When O substituting for N at the Σ3 (112)[1-10] symmetric tilt grain boundary in rock-salt TiN (one impurity atom per 0.88 nm²) is calculated with r²SCAN (remark: not checked against measurements), the solute binding energy at the most stable site relative to a substitutional site in bulk TiN, negative if bound is -0.72 eV.